DFT results

amorphous In-Ga-Zn oxide (In:Ga:Zn = 4:1:1), Ga atom (neighbours O at 1.81, 1.85 and 1.87 Å; nearest metal Zn at 2.67 Å; 1.96 Å from the defect) with the most spin in its sphere at an O vacancy (charge +1; the missing O was bonded to 2 In, 1 Ga and 1 Zn; nearest metals Zn at 1.9 Å, Ga at 2.0 Å, In at 2.5 Å, In at 2.7 Å and Ga at 3.2 Å) by LAK on r²SCAN geometries (remark: not checked against measurements; a learned potential made the glass; the structure isn't a minimum in HSE06; the isotropic part lacks core polarization; this form is never the stable one in HSE06) -> ⁶⁹Ga isotropic HFC constant 1203 MHz, ⁶⁹Ga principal HFCC (smallest in magnitude) 1130 MHz, intermediate-magnitude principal value of the ⁶⁹Ga hyperfine tensor 1132 MHz, principal ⁶⁹Ga HFCC (largest in magnitude) 1347 MHz
a-Ga₂O₃, Ga atom (neighbours O at 1.81, 1.84, 1.84 and 1.88 Å; nearest metal Ga at 3.10 Å; 4.6 Å from the defect) at an O vacancy holding one H (charge 0; as H on metal; the missing O was bonded to 3 Ga; nearest metals Ga at 1.7 Å, Ga at 2.5 Å, Ga at 2.7 Å, Ga at 3.2 Å and Ga at 3.7 Å) by LAK on r²SCAN geometries (remark: not checked against measurements; a learned potential made the glass; the isotropic part lacks core polarization; this form is never the stable one in HSE06) -> ⁶⁹Ga isotropic HFC constant 57.4 MHz, ⁶⁹Ga principal HFCC (smallest in magnitude) 54.6 MHz, intermediate-magnitude principal value of the ⁶⁹Ga hyperfine tensor 55.1 MHz, principal ⁶⁹Ga HFCC (largest in magnitude) 62.6 MHz